crystal & space group & case & functional & remark & result \\
\hline
amorphous phase of As2Se3 & - & one Ar atom, at one cell's lowest site, centred 2.83 Å from the nearest atom of the undisturbed glass, closest contact Ar to Se 3.26 Å & r²SCAN+rVV10 & not checked against measurements; a learned potential made the glass & insertion energy (from the gas phase, negative when bound) -0.02 eV; ZPE correction to the solution energy 0.01 eV \\
Ta5N6 & P63/mcm, no. 193 & Sc interstitial & r2SCAN & not checked against measurements; the ideal crystal is unstable in this method & heat of solution of Sc from bulk scandium -1.38 eV \\